Computed values

[DFT-r2SCAN] self-trapped holes (a peroxide at charge +2) in amorphous In-Ga-Zn oxide (In:Ga:Zn = 2:3:1), on atoms within a few Å of an O site at the top of the valence band, originally bonded to Ga at 1.79 Å, In at 2.06 Å, Fermi level at the conduction band minimum, against the perfect film (remark: a learned potential made the glass; not checked against measurements, and a related check on crystals missed; a single hole may be bound too weakly; one site in one model; includes a lasting rearrangement of the glass): ΔE_f (charge +1) = 1.45 eV